First-principles data

Formula; Symmetry; System; Functional; Volume [Å³ per atom]
HfVSe2Te2; P-3m1; -; r2SCAN+D3(BJ); 24.9
Be3 Hg1 S2 Se2; Pmm2; -0.8% biaxial strain in the (001) plane; SCAN+rVV10; 17.9
BaSr3Mg2As4; Cm; -; PET-OMat-S (machine-learned potential); 30.4
KSrP; F-43m; -; r²SCAN; 33.9